When a ferroelectric Pca2_1 HfO2(001) film sandwiched between Ti-terminated TiN(111) electrodes under short-circuit conditions (8 cation planes thick, rock-salt TiN strained to fit the film, abrupt single-domain model, polarization counted from cubic fluorite, with 1 O removed for each outermost cation at its top interface, polarized away from the top interface) is calculated with LDA on r2SCAN+rVV10 geometries (remark: not checked against measurements; an energy is sensitive to spin; includes any change in the interface's reconstruction), the reduction energy of the stoichiometric interface (relative to O2 at 0 K, uncorrected) is 5.90 eV per O removed.

We ran PBEsol with a finer k-mesh on r2SCAN+rVV10 geometries on an orthorhombic (Pca2_1) ZrO2(001) ferroelectric capacitor with W(110) electrodes at zero bias (8 cation planes thick, bcc W strained to fit the film, abrupt single-domain model, polarization counted from cubic fluorite, with 1/2 O removed for each outermost cation at its top interface, polarized away from the top interface) (remark: not checked against measurements; includes any change in the interface's reconstruction) and found that its reduction energy of the stoichiometric interface (relative to O2 at 0 K, uncorrected) is 4.15 eV per O removed.

We ran PBEsol with a finer k-mesh on r2SCAN+rVV10 geometries on a shorted capacitor of polar (Pca21) HfO2 (111) between Ru(0001) electrodes (6 cation planes thick, hcp Ru strained to fit the film, abrupt single-domain model, polarization counted from cubic fluorite, with 1/2 O removed for each outermost cation at its top interface, polarized toward the top interface) (remark: not checked against measurements; includes any change in the interface's reconstruction) and found that its reduction energy of the stoichiometric interface (relative to O2 at 0 K, uncorrected) is 3.56 eV per O removed.